First-principles data

triclinic AlGaSSeTe (space group P1, No. 1) by DFT (r2SCAN) -> mean distance from Te to its 3 nearest neighbours 2.642 Å